First-principles data

periclase (MgO), Co replacing Mg (CoMg), charge 0, spin 3/2, about D2h symmetry, nucleus: Mg with 6 O at 2.09 to 2.10 Å, 4.21 Å from the atom with the most spin, mean of 6 alike; PBEsol on HSE06 geometries (remark: a mean over unlike nuclei or directions; another electronic state than HSE06's); e²qQ/h for ²⁵Mg: -0.20 MHz; Voronoi atomic spin population ρ: 0.005 electrons